Simulation summary

Formula  Functional  Remark  Formation energy taking CH$_{4}$(g), NH$_{3}$(g) and H$_{2}$(g) as reference states [eV]
CH$_{2}$NC(CH$_{3}$)NC/Ru(0001) adsorption system  RPBE//rev-vdW-DF2  the same calculation in rev-vdW-DF2 missed its lab check  5.92